We ran r²SCAN on an O atom (bonded to 3 Ga; 3.88 Å from the defect) (the higher in coupling of 2 such) at interstitial H (charge +1; as a hydroxyl; nearest metals In at 2.4 Å, Ga at 2.5 Å, Ga at 2.6 Å, Ga at 2.8 Å and Ga at 3.0 Å) in amorphous multicomponent oxide with In, Ga and Zn cations in a mole ratio of 1:4:1 (remark: such values missed their lab check; a learned potential made the glass) and found that its ¹⁷O NMR quadrupolar coupling parameter C_Q is 5.02 MHz and its EFG asymmetry parameter η is 0.32.
When an O atom (bonded to 1 In, 1 Ga and 1 Zn; 3.54 Å from the defect) at an O vacancy (charge 0; the missing O was bonded to 2 In and 1 Ga; nearest metals In at 1.9 Å, In at 1.9 Å, Ga at 3.0 Å, In at 3.1 Å and Ga at 3.5 Å) in amorphous-phase InGaZnO<sub>4</sub> is calculated with LAK on r²SCAN geometries (remark: such values missed their lab check; a learned potential made the glass), the ¹⁷O NMR quadrupolar coupling parameter C_Q is 4.75 MHz.